Task: estimate the MS-PBEl result for the (100) face of Ni3Al in Pmmn (4.0 Å film).
Answer: density of states within about 0.2 eV of the Fermi level 1.497 states/eV per atom

Task: estimate the HSE result for the (110) face of V5Al4 in I4/mmm (18.4 Å film).
Answer: density of states within about 0.2 eV of the Fermi level 0.439 states/eV per atom

Q: What does r²SCAN give for the (001) face of Mn6FeCo5 in Immm (17.8 Å film)?
A: The density of states within about 0.2 eV of the Fermi level is 0.774 states/eV per atom, the spin polarisation near the Fermi level is 28.74 % and the largest spin moment on one atom is 3.736 μB.

Task: estimate the MS0 result for the (001) face of Zr2Ti4MoN7 in C2/m (13.5 Å film).
Answer: density of states within about 0.2 eV of the Fermi level 0.487 states/eV per atom

Q: What does GGA-PBEsol give for the (010) surface of Sc3P2 in Pnma (5.6 Å film)?
A: The density of states within about 0.2 eV of the Fermi level is 1.193 states/eV per atom.

Task: estimate the HSEsol result for the (10-10) surface of Ti2Cu3Si in P63/mmc (4.2 Å film).
Answer: density of states within about 0.2 eV of the Fermi level 0.380 states/eV per atom and spin polarisation near the Fermi level 3.68 %

Q: What does r²SCAN give for a (010) slab of Y2PtGa2 (about 8 Å thick (on the ordered crystal's own axes), with Al for the outermost Ga)?
A: The density of states within about 0.2 eV of the Fermi level is 0.736 states/eV per atom.

Q: What does HSE give for the (100) face of Hf2Zr3Rh3 in Immm (6.8 Å film)?
A: The density of states within about 0.2 eV of the Fermi level is 0.724 states/eV per atom.

Q: What does AM05 give for the (11-20) surface of BaZn in P63/mmc (11.5 Å film)?
A: The density of states within about 0.2 eV of the Fermi level is 0.615 states/eV per atom.

Q: What does r²SCAN give for the (100) face of NiAu2In in I4/mmm (4.0 Å film)?
A: The density of states within about 0.2 eV of the Fermi level is 0.569 states/eV per atom.

Q: What does r²SCAN give for the (11-20) face of Sr2PtAl in R3m (4.3 Å film) (remark: doubtful)?
A: The density of states within about 0.2 eV of the Fermi level is 0.513 states/eV per atom.

Q: What does HSE give for the (110) face of MgPdAuZn in F-43m (13.3 Å film)?
A: The density of states within about 0.2 eV of the Fermi level is 0.337 states/eV per atom.

Task: estimate the GGA-PBEsol result for the (010) face of Ni5Ge in Cmmm (15.5 Å film).
Answer: density of states within about 0.2 eV of the Fermi level 1.233 states/eV per atom, spin polarisation near the Fermi level -34.91 % and largest spin moment on one atom 0.263 μB

Q: What does GGA-PBEsol give for HfNbMn2 in Fm-3m?
A: The density of states within about 0.2 eV of the Fermi level is 0.825 states/eV per atom, the mean Fermi velocity is 3.817 10⁵ m/s, the spin polarisation near the Fermi level is -13.79 %, the shear modulus (Hill average) is 78.12 GPa, the Young's modulus (Hill average) is 208.0 GPa and the elastic constant C11 is 381.9 GPa.

Task: estimate the r²SCAN result for the (10-10) face of CrNi5 in P-62m (3.7 Å film).
Answer: density of states within about 0.2 eV of the Fermi level 0.871 states/eV per atom, spin polarisation near the Fermi level -43.25 % and largest spin moment on one atom 2.765 μB

Task: estimate the HSEsol result for the (001) surface of CoCu2Al8 in C2/m (9.9 Å film).
Answer: density of states within about 0.2 eV of the Fermi level 0.206 states/eV per atom

Task: estimate the HSE result for the (110) surface of Mg4Ga2N in I41/amd (4.5 Å film) (remark: doubtful).
Answer: density of states within about 0.2 eV of the Fermi level 0.149 states/eV per atom

Q: What does HSE give for the (100) face of ZrTiAg in I4mm (9.3 Å film)?
A: The density of states within about 0.2 eV of the Fermi level is 0.605 states/eV per atom.

Task: estimate the rev-vdW-DF2 result for a nanosheet of Nb2MoSe6 in C2/m (1 layer).
Answer: density of states within about 0.2 eV of the Fermi level 0.341 states/eV per atom

Q: What does r²SCAN+SOC give for Zn2InSb2 in P-3m1?
A: The density of states within about 0.2 eV of the Fermi level is 0.318 states/eV per atom.

Q: What does GGA-PBEsol give for the (001) face of Ti2Pt3 in Cmcm (4.6 Å film)?
A: The density of states within about 0.2 eV of the Fermi level is 0.818 states/eV per atom.

Task: estimate the PBEsol+D3(BJ) result for the (11-20) face of Mg7In2 in P-31m (8.3 Å film) (remark: doubtful: the cells may differ in a second way, such as a distortion that only some of them made, so their differences needn't come from the stated change).
Answer: density of states within about 0.2 eV of the Fermi level 0.360 states/eV per atom

Q: What does rev-vdW-DF2 give for the (100) face of Ti2Zn5Si in Pbam (8.2 Å film)?
A: The density of states within about 0.2 eV of the Fermi level is 0.668 states/eV per atom.

Q: What does GGA-PBEsol give for the (110) surface of Mn4FePtNi4 in P4/m (14.1 Å film)?
A: The density of states within about 0.2 eV of the Fermi level is 0.757 states/eV per atom, the spin polarisation near the Fermi level is -38.98 % and the largest spin moment on one atom is 3.907 μB.